{"formula": "Rb5H3Cl2", "sg": "C2/m", "case": "neutral Rb vacancy (12-fold site), 30-atom cell, from the pure elements", "xc": "r2SCAN+rVV10", "remark": "doubtful: it includes the strain energy of another functional's geometry", "energy of formation [eV]": 3.25}
{"formula": "La2YSn", "sg": "No. 123", "case": "neutral Y vacancy (VY), 32-atom supercell, referenced to the pure elements", "xc": "r2SCAN+D3(BJ)-ATM", "energy of formation [eV]": 1.16}
{"formula": "Mg3Zn4S5Se2", "sg": "R3m", "case": "neutral Mg interstitial, 42-atom cell, from the pure elements", "xc": "HSE06", "remark": "doubtful: it includes the strain energy of another functional's geometry", "energy of formation [eV]": 2.03}
{"formula": "La2Rh4AlGe3", "sg": "No. 115", "case": "neutral Ge vacancy (VGe) (4-fold site), 30-atom supercell, referenced to the pure elements", "xc": "rev-vdW-DF2", "remark": "doubtful: it includes the strain energy of another functional's geometry", "energy of formation [eV]": 1.07}
{"formula": "Ba2AuIn3Al4", "sg": "No. 115", "case": "neutral Ba vacancy (VBa), 30-atom supercell, referenced to the pure elements", "xc": "r2SCAN+D4", "energy of formation [eV]": 3.55}
{"formula": "BaMg4Ge3", "sg": "P4/mmm", "case": "neutral Ge vacancy (8-fold site), 32-atom cell, from the pure elements", "xc": "BEEF-vdW", "remark": "doubtful: it includes the strain energy of another functional's geometry", "energy of formation [eV]": 2.06}
{"formula": "CsMnTe2", "sg": "No. 2", "case": "neutral Te vacancy (VTe) (8-fold site), 32-atom supercell, referenced to the pure elements", "xc": "r2SCAN+rVV10", "remark": "doubtful: it includes the strain energy of another functional's geometry", "energy of formation [eV]": 1.00}
{"formula": "Zr2Ti6Si7Ge", "sg": "No. 8", "case": "neutral Si vacancy (VSi) (site 2 of 5), 32-atom supercell, referenced to the pure elements", "xc": "HSE06", "remark": "doubtful: it includes the strain energy of another functional's geometry", "energy of formation [eV]": 2.92}
{"formula": "Ga2Al2PAs3", "sg": "No. 42", "case": "neutral As interstitial (As_i), 40-atom supercell, referenced to the pure elements", "xc": "MACE-MPA-0+D3(BJ) (machine-learned potential)", "energy of formation [eV]": 2.80}
{"formula": "Sn3Ge3Se2Te4", "sg": "P1", "case": "neutral H interstitial, 24-atom cell, from the pure elements", "xc": "LDA", "remark": "doubtful: it includes the strain energy of another functional's geometry", "energy of formation [eV]": 0.87}
{"formula": "LaY2Lu3O9", "sg": "No. 8", "case": "neutral Lu vacancy (VLu) (site 2 of 3), 30-atom supercell, referenced to the pure elements", "xc": "MACE-MPA-0+D3(BJ) (machine-learned potential)", "energy of formation [eV]": 12.99}
{"formula": "RbNaTa2O6", "sg": "No. 123", "case": "neutral O vacancy (VO) (2-fold site), 30-atom supercell, referenced to the pure elements", "xc": "SevenNet-0 (machine-learned potential)", "energy of formation [eV]": 5.66}
{"formula": "Fe3PtPdNi3", "sg": "P4mm", "case": "neutral Pt-on-Pd antisite, 32-atom cell, from the pure elements", "xc": "r2SCAN+rVV10", "energy of formation [eV]": -0.63}
{"formula": "Pt2S2SeTe", "sg": "No. 8", "case": "neutral antisite S on the Pt sublattice (SPt) (next to 3 S, 1 Se and 2 Te), 36-atom supercell, referenced to the pure elements", "xc": "MS-PBEl", "remark": "doubtful: it includes the strain energy of another functional's geometry", "energy of formation [eV]": 2.71}
{"formula": "NbS2F2", "sg": "No. 2", "case": "neutral S interstitial (S_i), 30-atom supercell, referenced to the pure elements", "xc": "r2SCAN+D3(BJ)", "energy of formation [eV]": 1.78}
{"formula": "Ga3AlAs2Sb2", "sg": "No. 5", "case": "neutral As vacancy (VAs) (next to 2 Al and 2 Ga), 48-atom supercell, referenced to the pure elements", "xc": "PET-OMAD-S (machine-learned potential)", "energy of formation [eV]": 2.94}
{"formula": "ScNbPd6", "sg": "No. 123", "case": "neutral antisite Nb on the Sc sublattice (NbSc), 32-atom supercell, referenced to the pure elements", "xc": "HSE06", "remark": "doubtful: it includes the strain energy of another functional's geometry", "energy of formation [eV]": 3.40}
{"formula": "WPd6In", "sg": "P4/mmm", "case": "neutral Pd vacancy (next to 2 In, 8 Pd and 2 W), 32-atom cell, from the pure elements", "xc": "vdW-DF3-opt2", "remark": "doubtful: it includes the strain energy of another functional's geometry", "energy of formation [eV]": 1.91}
{"formula": "Mn2FeGa", "sg": "No. 123", "case": "neutral He at an interstitial site (He_i), 32-atom supercell, referenced to the pure elements", "xc": "PBEsol", "energy of formation [eV]": 4.25}
{"formula": "Hf4Ir3Zn", "sg": "No. 139", "case": "neutral B at an interstitial site (B_i), 32-atom supercell, referenced to the pure elements", "xc": "PBEsol", "energy of formation [eV]": -0.39}
{"formula": "PtPd3Ni4Si8", "sg": "No. 6", "case": "neutral Pd vacancy (VPd) (site 1 of 3), 32-atom supercell, referenced to the pure elements", "xc": "OFR2", "remark": "doubtful: it includes the strain energy of another functional's geometry", "energy of formation [eV]": 2.35}
{"formula": "SnPt3SSe7", "sg": "No. 156", "case": "neutral Pt vacancy (VPt) (site 1 of 3), 36-atom supercell, referenced to the pure elements", "xc": "MS1", "remark": "doubtful: it includes the strain energy of another functional's geometry", "energy of formation [eV]": 3.34}
{"formula": "Zr3Co8Ni", "sg": "No. 8", "case": "neutral Zr vacancy (VZr) (next to 12 Co and 4 Zr), 36-atom supercell, referenced to the pure elements", "xc": "HSE06", "remark": "doubtful: it includes the strain energy of another functional's geometry", "energy of formation [eV]": 1.01}
{"formula": "Ti5C4O", "sg": "No. 166", "case": "neutral C vacancy (VC) (site 2 of 2), 40-atom supercell, referenced to the pure elements", "xc": "LDA", "remark": "doubtful: it includes the strain energy of another functional's geometry", "energy of formation [eV]": 0.81}
{"formula": "MgAg3ZnGa", "sg": "No. 11", "case": "neutral antisite Ag on the Zn sublattice (AgZn), 36-atom supercell, referenced to the pure elements", "xc": "MACE-MPA-0 (machine-learned potential)", "energy of formation [eV]": 0.03}
{"formula": "Pd3Au4Bi", "sg": "No. 139", "case": "neutral Pd vacancy (VPd) (next to 8 Au and 4 Bi), 32-atom supercell, referenced to the pure elements", "xc": "r2SCAN", "energy of formation [eV]": 0.30}
{"formula": "CdZn2Se3", "sg": "I-4m2", "case": "neutral Cd vacancy, 30-atom cell, from the pure elements", "xc": "HSE06", "remark": "doubtful: it includes the strain energy of another functional's geometry", "energy of formation [eV]": 4.15}
{"formula": "Ba8Sb5Te", "sg": "No. 82", "case": "neutral Ba vacancy (VBa) (site 1 of 2), 28-atom supercell, referenced to the pure elements", "xc": "SevenNet-0 (machine-learned potential)", "energy of formation [eV]": 2.30}
{"formula": "Al2Se5", "sg": "No. 12", "case": "neutral Al vacancy (VAl), 42-site supercell, μ_Se at the Se-rich limit", "xc": "HSE06+D3(BJ)", "remark": "doubtful: it includes the strain energy of another functional's geometry", "energy of formation [eV]": 2.81}
{"formula": "AuCu2Zn", "sg": "P4/mmm", "case": "neutral Au-on-Cu antisite, 32-atom cell, from the pure elements", "xc": "LDA", "remark": "doubtful: it includes the strain energy of another functional's geometry", "energy of formation [eV]": -0.24}
{"formula": "Ti3CrC4", "sg": "No. 166", "case": "neutral C vacancy (VC) (next to 3 Cr and 3 Ti), 32-atom supercell, referenced to the pure elements", "xc": "r2SCAN", "energy of formation [eV]": 0.27}
{"formula": "Sr2Cu4GeAs3", "sg": "P-4m2", "case": "neutral N interstitial, 30-atom cell, from the pure elements", "xc": "MS-B86bl", "remark": "doubtful: it includes the strain energy of another functional's geometry", "energy of formation [eV]": 1.40}